Simulation summary

- MgPd5Ga2 in I4/mmm: r2SCAN meta-GGA mean interband ε2 from 800 to 2500 nm 57
- NbBS in R-3m: r²SCAN+rVV10 mean interband ε2 from 800 to 2500 nm 18